Calculated properties

Task: estimate the hybrid DFT (HSE06) result for a neutral vacancy on the Zn sublattice in Pt9Pd2Zn (P4/mmm, tetragonal) (vs. pure elements, 48 atoms/cell) (remark: doubtful: it includes the strain energy of another functional's geometry).
Answer: formation energy E_f 2.60 eV

Q: What does SevenNet-0 (machine-learned potential) give for a neutral Ge vacancy (next to 2 Ge, 2 Mo and 4 Pt) in MoPt2Ge3 (Pmc21) (24-atom cell, from the pure elements) (remark: doubtful: it relaxed to a cell whose proportions differ from the given one's by over 8%)?
A: The formation energy E_f is 1.45 eV.